compound	space group	case	functional	remark	lattice thermal conductivity (T = 300 K, boundary mean free path Λ$_{b}$ = 20 nm) [W m⁻¹ K⁻¹]	lattice thermal conductivity (T = 300 K, boundary mean free path Λ$_{b}$ = 100 nm) [W m⁻¹ K⁻¹]	lattice thermal conductivity (T = 300 K, boundary mean free path Λ$_{b}$ = 1000 nm) [W m⁻¹ K⁻¹]
β-Si$_{3}$N$_{4}$	P6$_{3}$/m	Sr replacing Si, q = -2, Sr relaxed into a vacancy–Sr_i-like complex, phonon–electron scattering omitted, n$_{def}$ = 1 × 10^20 cm^-3, directional avg.	r2SCAN + T-matrix and Boltzmann transport	this method missed its lab check on dopants that give free carriers; the defect's scattering is probably a little low; this method makes the pure crystal's conductivity far too high	15.0	26.0	39.9